G0W0+BSE gives monoclinic CaZn2PBr3 (space group Pm) a refractive index n at 589 nm with electron-hole interaction of 2.237.
G0W0+BSE predicts that triclinic MgGaAlSeSTe2 (space group P1) ((010) plane strained biaxially by +1.5%, remaining dimensions unchanged) has a refractive index n at 589 nm with electron-hole interaction of 2.708.
G0W0+BSE gives monoclinic Sr2Sc2O5 (space group C2/m) (at 2.5 gigapascals) a refractive index n at 589 nm with electron-hole interaction of 2.062.
HSE06+BSE gives 3C-SiC (space group F-43m) ((110) plane strained biaxially by +1.5%, remaining dimensions unchanged) a refractive index n at 589 nm with electron-hole interaction of 2.770. Experimentally, unstrained SiC (zincblende, F-43m) has a refractive index of 2.6.